First-principles data

MnAg2F5 (#15), mercury-for-silver substitution (Hg_Ag), 1 in 8 | r²SCAN+rVV10 | substitution energy 0.7 eV
VPt3 (Pm-3m), Cr substituting for Pt, 1 in 24 | DFT-PBEsol (remark: doubtful) | substitution energy 0.2 eV
cubic BaFeO3 (Pm-3m), In substituting for Fe, 1 in 8 | WC (remark: doubtful: it includes the strain energy of another functional's geometry) | substitution energy 0.2 eV
6H-SiC (#186), oxygen-for-carbon substitution (O_C) (site 3 of 3), 1 in 24 | hybrid DFT (HSE06) (remark: doubtful: it includes the strain energy of another functional's geometry) | substitution energy -0.2 eV
Zn2Si2As3Sb (#5), germanium-for-antimony substitution (Ge_Sb), 1 in 4 | PET-OMat-S (machine-learned potential) | substitution energy 0.3 eV
Ga4In4As3Sb5 (#1), sulfur-for-arsenic substitution (S_As) (site 2 of 2), 1 in 6 | TM (remark: doubtful: it includes the strain energy of another functional's geometry) | substitution energy -0.2 eV
Co4Hf2ScSi4 (#12), titanium-for-hafnium substitution (Ti_Hf), 1 in 6 | r²SCAN+SOC (remark: doubtful: it includes the strain energy of another functional's geometry) | substitution energy 0.2 eV
Sc4AsTe3 (#65), silicon-for-arsenic substitution (Si_As), 1 in 4 | BEEF-vdW (remark: doubtful: it includes the strain energy of another functional's geometry) | substitution energy 1.0 eV
AlPd3 (#140), tin-for-aluminum substitution (Sn_Al), 1 in 8 | DFT-PBEsol | substitution energy 0.7 eV
Pt2Te3 (#166), cadmium-for-platinum substitution (Cd_Pt) (next to 3 Pt and 3 Te), 1 in 16 | HSE06+D3(BJ) | substitution energy 1.5 eV
V (Im-3m), Bi substituting for V, 1 in 32 | hybrid DFT (HSE06) | substitution energy -0.4 eV
AlRuZr (#157), cadmium-for-aluminum substitution (Cd_Al), 1 in 9 | hybrid DFT (HSE06) | substitution energy 1.6 eV
Al6Ge5 (R-3c), As substituting for Ge (6-fold site), 1 in 30 | DFT-PBEsol | substitution energy 0.1 eV
Ta5HfC6 (#12), manganese-for-tantalum substitution (Mn_Ta) (site 3 of 3), 1 in 15 | DFT-PBEsol | substitution energy 2.7 eV
chalcopyrite MgSiAs2 (I-42d), Rh substituting for Mg, 1 in 16 | DFT (r2SCAN) | substitution energy 2.3 eV
Au4RhBa8 (#166), platinum-for-gold substitution (Pt_Au) (site 1 of 2), 1 in 8 | r²SCAN+SOC (remark: doubtful: it includes the strain energy of another functional's geometry) | substitution energy 0.2 eV
Ag6Sr2Ba (#191), zinc-for-silver substitution (Zn_Ag), 1 in 18 | SevenNet-l3i5 (machine-learned potential) | substitution energy 0.1 eV
Pb3Zr5O (#193), nitrogen-for-oxygen substitution (N_O), 1 in 4 | DFT (r2SCAN) | substitution energy 1.5 eV
NiAs-type TiSe, silver-for-titanium substitution (Ag_Ti), 1 in 18 | DFT (r2SCAN) | substitution energy 2.3 eV
PdMo2V3 (#123), niobium-for-vanadium substitution (Nb_V) (next to 4 Mo, 4 Pd and 6 V), 1 in 12 | DFT-PBEsol | substitution energy 0.0 eV
Pt5Cr (#38), manganese-for-chromium substitution (Mn_Cr), 1 in 6 | PET-OMat-S (machine-learned potential) | substitution energy -0.4 eV
TaRb2SCl5 (#107), arsenic-for-sulfur substitution (As_S), 1 in 4 | DFT (r2SCAN) | substitution energy 3.3 eV
BiPt2Se3 (#166), lead-for-bismuth substitution (Pb_Bi), 1 in 4 | OFR2 (remark: doubtful: it includes the strain energy of another functional's geometry) | substitution energy -0.4 eV
Ag2HgSnS2Se2 (C2), As substituting for S, 1 in 8 | MS0 (remark: doubtful: it includes the strain energy of another functional's geometry) | substitution energy 0.9 eV